{"formula": "SrGa2As2(2 1 0) slab", "sg": "P2/m", "xc": "r2SCAN", "surface energy [J/m²]": 0.48}
{"formula": "Ta2Pd3Se8", "sg": "Pbam", "case": "temperature: 300, carriers: holes, doping: 19", "xc": "r²SCAN's bands with HSE06's correction to the gap (with spin-orbit coupling)", "calculated band gap with spin-orbit coupling [eV]": 1.23}
{"formula": "MgB4", "sg": "Pnma", "case": "(210) surface", "xc": "r²SCAN+rVV10", "ionization potential [eV]": 4.36}
{"formula": "Hf2MoAl3", "sg": "Cmcm", "xc": "r2SCAN", "formation energy [eV per atom]": -0.46}
{"formula": "Li6ZnGe2(0001) slab", "sg": "P3m1", "xc": "r2SCAN", "surface energy [J/m²]": 0.54}
{"formula": "Ag2CdGeTe2S2", "sg": "C2", "xc": "r2SCAN", "net magnetic moment [μB per atom]": 0.00}
{"formula": "Ca2NbO4", "sg": "Pbam", "xc": "harmonic phonons (r²SCAN, with PBEsol+U's Born charges)", "lowest optical phonon at Γ (negative if imaginary) by r2SCAN [cm⁻¹]": 105, "highest phonon at Γ without the LO shift by r2SCAN [cm⁻¹]": 695, "lowest phonon among the waves that double the cell (negative if imaginary) by r2SCAN [cm⁻¹]": -71, "most imaginary phonon (negative, or 0 if there is none) by r2SCAN [cm⁻¹]": -71, "top of the phonon spectrum by r2SCAN [cm⁻¹]": 699}
{"formula": "Sr4NiZn3", "sg": "Pmm2", "xc": "r2SCAN", "net magnetic moment [μB per atom]": 0.00}
{"formula": "zinc-blende AlP", "xc": "r²SCAN+rVV10", "lattice thermal conductivity along a at 300 K by the Boltzmann equation in r2SCAN [W/(m K)]": 105.92, "lattice thermal conductivity along b at 300 K by the Boltzmann equation in r2SCAN [W/(m K)]": 105.92, "lattice thermal conductivity along c at 300 K by the Boltzmann equation in r2SCAN [W/(m K)]": 105.92, "free path beyond which half of the heat is carried at 300 K by the Boltzmann equation in r2SCAN [nm]": 219.3, "mean lattice thermal conductivity with one isotope of each element at 300 K by the Boltzmann equation in r2SCAN [W/(m K)]": 105.92, "share of the heat-carrying phonons' scattering that is by four-phonon collisions in r2SCAN with dispersion forces at 300 K [%]": 8.5, "expt.": "thermal conductivity 92 W/(m K) (sphalerite, 300 K), thermal conductivity 92 W/(m K) (cubic)"}
{"formula": "In3AlN4", "sg": "Cm", "xc": "HSE06", "calculated band gap [eV]": 1.44}
{"formula": "NbRh8", "sg": "I4/mmm", "xc": "r²SCAN+rVV10", "bulk modulus [GPa]": 283}
{"formula": "Sc2BiAs", "sg": "R-3m", "xc": "r²SCAN+rVV10, from the optical spectrum", "plasma energy of the free electrons [eV]": 2.89}